Calculated properties

Compound	System	Theory	Remark	Result
reaction Ti(CH3CH(CH3)O)* → Ti(CH3C(CH3)O)* + H* on Si/Ti-terminated Ti5Si3(0001)	-	RPBE//rev-vdW-DF2	this method puts whole depositions too far uphill; the program warned about an electronic state	Δ_rE for separately adsorbed species -0.48 eV
otherwise uncovered (110) surface of AlAs	reaction Ga(C2H5)2* → GaC2H5* + H* + C2H4(g) (β-hydride elimination; the group's β H atom goes to a surface Al atom that is three or more bonds from its site) at two bonded surface atoms (Al-H and As-Ga(C2H5)2), 1.36 nm² cell	r²SCAN+rVV10	not checked against measurements	E_rxn to fully separated products 1.36 eV; surface reaction energy excluding product desorption 0.72 eV; energy cost of desorbing the gaseous product from the surface 0.64 eV
Si(110):H (1 H per top Si)	etch step (*Si)(*SiH)2SiH + H2O2(g) → (*Si)(*SiH)SiH(OH) + *SiH(OH) (H2O2 breaking the Si-Si chain bond), 1.25 nm² cell	r²SCAN+rVV10	not checked against measurements	relative energy of the product (separated reactants = 0) -4.08 eV
the reaction Al(CH3CH(CH2)CH3)2(Cp)* → Al(CH3CH(CH2)CH3)2* + (Cp)* on Al-terminated Ni2Al3(10-11)	-	r²SCAN+rVV10//rev-vdW-DF2	this method puts whole depositions too far uphill; an adsorbate's ring lies on the surface, and has nearly left its metal	Δ_rE for separately adsorbed species -0.63 eV